Computed values

With r²SCAN+rVV10, we obtain for Y2Si2O7 [P21/m] a Debye temperature derived from elastic moduli of 558.0 K.

With PBEsol+D3, we obtain for B1 BeSe a Debye temperature derived from elastic moduli of 527.1 K.

With GGA-PBEsol, we obtain for Ga₂AlAsSb₂ [P3m1] a Debye temperature derived from elastic moduli of 285.8 K.

With PET-OMAD-S (machine-learned potential), we obtain for In₂GaAl₄Sb₇ [Imm2] a Debye temperature derived from elastic moduli of 239.2 K.

With GFN1-xTB (tight binding), we obtain for SnGe [P63/mmc] (remark: doubtful: it relaxed to a cell whose proportions differ from the given one's by over 8%) a Debye temperature derived from elastic moduli of 244.1 K.

Calculations on Al₃PAs₂ [Imm2] with PET-OMAD-S (machine-learned potential) yield a Debye temperature derived from elastic moduli of 399.3 K.

Calculations on MnZn₃ [Pm3̄m] with GGA-PBEsol (remark: not the ground state) yield a Debye temperature derived from elastic moduli of 388.4 K.

Calculations on Sn₃SiO₈ [R3̄] with GGA-PBE yield a Debye temperature derived from elastic moduli of 592.6 K.

Calculations on AlB₅P₆ [Cm] with SevenNet-l3i5 (machine-learned potential) yield a Debye temperature derived from elastic moduli of 769.6 K.

Calculations on IrCu [P6̄m2] with GGA-PBEsol yield a Debye temperature derived from elastic moduli of 348.5 K.

Calculations on SnGeO4 [P-421m] with GGA-PBEsol yield a Debye temperature derived from elastic moduli of 601.3 K.

With DFT-LDA, we obtain for In3PAs2 [Imm2] (remark: doubtful) a Debye temperature derived from elastic moduli of 251.1 K.

With PET-MAD-S 1.6 (machine-learned potential), we obtain for SnSi4CGe4 [Cm] a Debye temperature derived from elastic moduli of 426.4 K.

Calculations on AgCd [P4/mmm] with GGA-PBE yield a Debye temperature derived from elastic moduli of 155.2 K.

Calculations on Zr2CN [P4/mmm] with GGA-PBEsol yield a Debye temperature derived from elastic moduli of 729.5 K.

With GGA-PBEsol, we obtain for Hf₂N₂S [P6₃/mmc] a Debye temperature derived from elastic moduli of 388.7 K.

Calculations on Ag₅CuSn₂ [Pmm2] with GGA-PBEsol yield a Debye temperature derived from elastic moduli of 215.2 K.

Calculations on CrMoCN [Cm] with MACE-MPA-0 (machine-learned potential) yield a Debye temperature derived from elastic moduli of 541.8 K.

With GFN1-xTB (tight binding), we obtain for Si4GeSn3 [P2] a Debye temperature derived from elastic moduli of 254.8 K.

Calculations on cubic ZrC with GGA-PBEsol yield a Debye temperature derived from elastic moduli of 710.3 K. Experimentally, ZrC (Fm-3m) has a Debye temperature of 587 K (diffraction).

Calculations on Ni [Fm-3m] with GGA-PBEsol yield a Debye temperature derived from elastic moduli of 511.4 K. As measured, it has a Debye temperature of 440 K (calorimetric, fit at T near theta/2).

With GGA-PBE, we obtain for Ru₃IrO₈ [Cmmm] a Debye temperature derived from elastic moduli of 534.0 K.

Calculations on Zn₆SSe₅ [R3] with r²SCAN yield a Debye temperature derived from elastic moduli of 288.5 K.

With DFT-LDA, we obtain for ZrTiN₂ [P4/mmm] a Debye temperature derived from elastic moduli of 788.1 K.